DFT results

crystal & space group & functional & result \\
\hline
Zr5TaSb2 & I4/mcm, no. 140 & DFT (r2SCAN) & mean Bader basin volume (Zr) 17.9 Å³; mean Bader basin volume (Ta) 26.5 Å³; mean Bader basin volume (Sb) 31.3 Å³ \\
Ni3Sn-type La3Al & P63/mmc, no. 194 & DFT (r2SCAN) & mean Bader basin volume (La) 30.0 Å³; mean Bader basin volume (Al) 33.7 Å³ \\
TiTaMn4 & F-43m, no. 216 & DFT (r2SCAN) & mean Bader basin volume (Ti) 10.3 Å³; mean Bader basin volume (Ta) 16.7 Å³; mean Bader basin volume (Mn) 13.6 Å³ \\
HfPdAuZn & F-43m, no. 216 & DFT (r2SCAN) & mean Bader basin volume (Hf) 12.9 Å³; mean Bader basin volume (Pd) 19.3 Å³; mean Bader basin volume (Au) 21.9 Å³; mean Bader basin volume (Zn) 12.9 Å³ \\
ReGaSi & P4/nmm, no. 129 & DFT (r2SCAN) & mean Bader basin volume (Re) 17.8 Å³; mean Bader basin volume (Ga) 12.3 Å³; mean Bader basin volume (Si) 10.7 Å³ \\
Hf2Ru5ZnB2 & P4/mbm, no. 127 & DFT (r2SCAN) & mean Bader basin volume (Hf) 12.1 Å³; mean Bader basin volume (Ru) 16.1 Å³; mean Bader basin volume (Zn) 11.6 Å³; mean Bader basin volume (B) 7.6 Å³ \\
Mg3PdZn2 & P4/mmm, no. 123 & DFT (r2SCAN) & mean Bader basin volume (Mg) 6.0 Å³; mean Bader basin volume (Pd) 27.9 Å³; mean Bader basin volume (Zn) 27.1 Å³ \\
C12H17NO4S & P21, no. 4 & r2SCAN+rVV10 & mean Bader basin volume (C) 7.6 Å³; mean Bader basin volume (H) 6.4 Å³; mean Bader basin volume (O) 17.1 Å³; mean Bader basin volume (N) 11.1 Å³; mean Bader basin volume (S) 6.1 Å³ \\
Na3Cr3VSe8 & R-3m, no. 166 & DFT (r2SCAN) & mean Bader basin volume (Na) 9.6 Å³; mean Bader basin volume (Cr) 10.7 Å³; mean Bader basin volume (V) 10.2 Å³; mean Bader basin volume (Se) 31.8 Å³ \\
BaEuHgTe3 & Cmcm, no. 63 & r2SCAN+rVV10 & mean Bader basin volume (Ba) 29.1 Å³; mean Bader basin volume (Eu) 21.5 Å³; mean Bader basin volume (Hg) 27.0 Å³; mean Bader basin volume (Te) 44.1 Å³ \\
PTeO5 & Pnma, no. 62 & DFT (r2SCAN) & mean Bader basin volume (P) 2.8 Å³; mean Bader basin volume (Te) 10.8 Å³; mean Bader basin volume (O) 15.5 Å³ \\
MgPd2Ag & P4/mmm & DFT (r2SCAN) & mean Bader basin volume (Mg) 5.6 Å³; mean Bader basin volume (Pd) 20.1 Å³; mean Bader basin volume (Ag) 17.5 Å³ \\
NaIBr4 & C2/c, no. 15 & r2SCAN+rVV10 & mean Bader basin volume (Na) 9.6 Å³; mean Bader basin volume (I) 29.6 Å³; mean Bader basin volume (Br) 40.4 Å³ \\
MoRh4Ir & Cmmm & DFT (r2SCAN) & mean Bader basin volume (Mo) 11.8 Å³; mean Bader basin volume (Rh) 14.2 Å³; mean Bader basin volume (Ir) 15.6 Å³ \\
Hf3Ti7Ga3Sb3 & P-62m & DFT (r2SCAN) & mean Bader basin volume (Hf) 18.7 Å³; mean Bader basin volume (Ti) 12.5 Å³; mean Bader basin volume (Ga) 22.9 Å³; mean Bader basin volume (Sb) 27.2 Å³ \\
CoPdTeO6 & P-31c, no. 163 & r2SCAN+U & mean Bader basin volume (Co) 9.5 Å³; mean Bader basin volume (Pd) 10.8 Å³; mean Bader basin volume (Te) 8.6 Å³; mean Bader basin volume (O) 11.9 Å³ \\